* FeSn4 intermetallic in P4/mcc, (101)-oriented surface, film 6.4 angstroms in thickness: HSE06 hybrid DFT calculated band gap 0.0 eV
* TaRuPt4 intermetallic in F-43m: DFT (PBEsol) calculated band gap 0.0 eV
* ScTi4Ir5 intermetallic in P4/mmm, (101)-oriented surface, film 8.7 angstroms in thickness: HSE06 hybrid DFT calculated band gap 0.0 eV
* Cu2AsSe2S in Cmc21: HSE12 calculated band gap 0.0 eV